Computed values

| formula | space group | functional | density of states within about 0.2 eV of the Fermi energy [states/eV per atom] |
|---|---|---|---|
| PdPtNi2GeSi | P4mm | rVV10 | 0.207 |